First-principles data

NiIrF₆(101̄0) surface in P3̄1c (NiF₄-terminated, with Ir₂F₄ beneath, from the bulk band edges) was studied in r²SCAN, where its electron affinity χ equals 6.34 eV.
CdGaSbS(011̄8) surface in R3m (terminated by half a plane of CdS, with GaSb beneath, from the bulk band edges) was studied in r²SCAN+rVV10, where its electron affinity χ equals 4.34 eV.